We ran r²SCAN ΔSCF on r²SCAN+rVV10 geometries on a Sn atom (bonded to 2 Cl, and to O of the surface) of intact adsorbed SnCl2 on hydroxylated α-Al2O3(0001) termination with 15.3 μ-OH/nm² (coverage 0.73 per nm²) (remark: its lab check passed, but had no case like this; its calibration, in a metal, may not carry over) and found that its Sn 3d5/2 BE (vs. E_vac of the adsorbate-free surface, one-point calibration to experiment) is 490.88 eV. When a Sn atom (bonded to 4 W of the surface) of reacted SnCl4 (split into Sn (on W) and 4 × Cl (on W)) on bare W(110) slab (coverage 0.88 per nm²) is calculated with RPBE ΔSCF on r²SCAN+rVV10 geometries (remark: its lab check passed, but had no case like this; its calibration, in a metal, may not carry over; other products may be lower), the BE(Sn 3d5/2) relative to the Fermi edge with single-line experimental calibration is 484.10 eV.